Calculated properties

Within r²SCAN on HSE06 geometries, the (O_N + Vac_N) complex in wurtzite GaN (space group P63mc, hexagonal) (charge +1, spin 1/2, about Cs symmetry, nucleus: N with 4 Ga at 1.93 to 1.97 Å, 3.61 Å from the atom with the most spin, mean of 2 alike) (remark: in a test radical the isotropic part was over 25% off the all-electron value) is found to have an isotropic ¹⁴N hyperfine coupling a of 13.8 MHz and an axial ¹⁴N hyperfine coupling b (A∥ = a + 2b) of 1.14 MHz.